The point defect Cd_Si in 4H-silicon carbide (P63mc, #186) (4H polytype, charge -1, spin 1/2, on the hexagonal site of Si, about C1 symmetry, nucleus: C with 4 Si at 1.88 to 1.89 Å, 2.87 Å from the atom with the most spin) was studied in r2SCAN on HSE06 geometries (remark: in a test radical the isotropic part was over 25% off the all-electron value), where its A_iso(¹³C) equals 18.3 MHz and its b(¹³C) (where A∥ = a + 2b) equals 8.72 MHz. Within DD-PBE0 on HSE06 geometries, the (Al_C + Sn_C) complex in diamond (carbon) (charge 0, spin 1/2, about Cs symmetry, nucleus: C with 4 C at 1.48 to 1.59 Å, 2.3 Å from the atom with the most spin, mean of 2 alike) is found to have an A_iso(¹³C) of 33.0 MHz, a b(¹³C) (where A∥ = a + 2b) of 1.86 MHz and an integrated spin magnetization in the atom's Voronoi volume of 0.020 electrons.